Calculated properties

HSE06 run on vacancy on an O site in an Ru(0001)/a-SiO2/Ru(0001) stack enriched by 1.1 O atoms per square nanometre, 2.0 Å from the electrode's outer plane at interface 1, at a site bonded to 1 Ru + 1 Si, 10.5×10¹³ per cm² (remark: one site in one model; run without spin; only its sign was checked against measurements) finished: change in electron barrier height, ΔΦB,n (positive = higher EWF) = 0.09 eV
PBEsol run on interstitial H in a stack of amorphous Al2O3 between W(110) electrodes with 6.2 more O per nm², 1.2 Å from the electrode's outer plane at interface 1, 8.8×10¹³ per cm² (remark: one site in one model; only its sign was checked against measurements) finished: change in electron barrier height, ΔΦB,n (positive = higher EWF) = 0.00 eV
LAK run on Ti vacancy in a stack of monoclinic HfO2(010) between TiN(001) electrodes, 4.2 Å inside the electrode from interface 1, at a site bonded to 6 N, 9.4×10¹³ per cm² (remark: one site in one model; only its sign was checked against measurements) finished: change in electron barrier height, ΔΦB,n (positive = higher EWF) = -0.01 eV
r2SCAN run on an O vacancy in a stack of monoclinic HfO2(010) between Pt(111) electrodes, 2.1 Å from the electrode's outer plane at interface 2, at a site bonded to 3 Hf + 1 Pt, 9.4×10¹³ per cm² (remark: one site in one model; only its sign was checked against measurements) finished: change in electron barrier height, ΔΦB,n (positive = higher EWF) = -0.33 eV
HSE06 run on a Ti vacancy in a stack of amorphous SiO2 between TiN(001) electrodes with 1.7 more O per nm², in the electrode's outer plane at interface 1, at a site bonded to 5 N, 8.6×10¹³ per cm² (remark: one site in one model; only its sign was checked against measurements) finished: change in electron barrier height, ΔΦB,n (positive = higher EWF) = 0.07 eV
PBEsol run on F on O's site in a stack of orthorhombic Hf0.5Zr0.5O2 between W(001) electrodes with 6.0 more O per nm², 1.9 Å from the electrode's outer plane at interface 2, at a site bonded to 1 Hf + 2 W, 7.5×10¹³ per cm² (remark: one site in one model; only its sign was checked against measurements) finished: change in electron barrier height, ΔΦB,n (positive = higher EWF) = -0.03 eV
LAK run on N on O's site in a stack of amorphous HfO2 between Ti3AlC(001) electrodes, 1.6 Å from the electrode's outer plane at interface 1, at a site bonded to 1 Al + 2 Hf, 7.2×10¹³ per cm² (remark: one site in one model; only its sign was checked against measurements) finished: change in electron barrier height, ΔΦB,n (positive = higher EWF) = 0.09 eV
r2SCAN run on interstitial F in a stack of orthorhombic Hf0.5Zr0.5O2 between TiN(111) electrodes with 5.6 more O per nm², 2.4 Å from the electrode's outer plane at interface 1, 6.3×10¹³ per cm² (remark: one site in one model; the oxide holds a little charge at the Fermi level; only its sign was checked against measurements) finished: change in electron barrier height, ΔΦB,n (positive = higher EWF) = 0.15 eV
HSE06 run on Si on Mo's site in a stack of monoclinic HfO2(010) between Mo(110) electrodes with 5.6 more O per nm², in the electrode's outer plane at interface 1, at a site bonded to 9 Mo + 2 O, 9.4×10¹³ per cm² (remark: one site in one model; includes another atom's leaving its site; another form of the defect shifts it differently; includes a wider rearrangement of the stack; only its sign was checked against measurements) finished: change in electron barrier height, ΔΦB,n (positive = higher EWF) = 0.01 eV
LAK run on La on Mo's site in a stack of amorphous Al2O3 between Mo(110) electrodes, 0.8 Å from the electrode's outer plane at interface 1, at a site bonded to 3 Al + 10 Mo, 8.9×10¹³ per cm² (remark: one site in one model; includes a wider rearrangement of the stack; only its sign was checked against measurements) finished: change in electron barrier height, ΔΦB,n (positive = higher EWF) = -0.46 eV
PBEsol run on H-for-O substitution in a monoclinic HfO2(001) stack with TaN(001) electrodes on both sides, 2.3 Å from the electrode's outer plane at interface 1, at a site bonded to 2 Hf + 1 Ta, 7.5×10¹³ per cm² (remark: one site in one model; the defect moves or rebonds away from this site; includes a wider rearrangement of the stack; another form of the defect shifts it differently; only its sign was checked against measurements) finished: change in electron barrier height, ΔΦB,n (positive = higher EWF) = -0.16 eV
LAK run on La on Ti's site in a stack of monoclinic ZrO2(010) between TiN(001) electrodes with 5.5 more O per nm², in the electrode's outer plane at interface 1, at a site bonded to 5 N + 1 O, 9.2×10¹³ per cm² (remark: one site in one model; only its sign was checked against measurements) finished: change in electron barrier height, ΔΦB,n (positive = higher EWF) = 0.04 eV
HSE06 run on O_i in an amorphous-HfO2 stack bounded by W(110) electrodes, with 6.2 more O atoms per nm², 1.4 Å from the electrode's outer plane at interface 2, 8.8×10¹³ per cm² (remark: one site in one model; only its sign was checked against measurements) finished: change in electron barrier height, ΔΦB,n (positive = higher EWF) = 0.02 eV
r2SCAN run on substitutional Ti_Al in the TiN(001)-electrode/a-Al2O3/TiN(001)-electrode stack, 2.0 Å from the electrode's outer plane at interface 1, at a site bonded to 4 O, 8.6×10¹³ per cm² (remark: one site in one model; the defect moves or rebonds away from this site; includes a wider rearrangement of the stack; another form of the defect shifts it differently; only its sign was checked against measurements) finished: change in electron barrier height, ΔΦB,n (positive = higher EWF) = 0.58 eV
HSE06 run on interstitial O in a stack of amorphous SiO2 between Mo(110) electrodes with 1.8 more O per nm², 3.3 Å inside the electrode from interface 1, 8.9×10¹³ per cm² (remark: one site in one model; includes a wider rearrangement of the stack; only its sign was checked against measurements) finished: change in electron barrier height, ΔΦB,n (positive = higher EWF) = -0.06 eV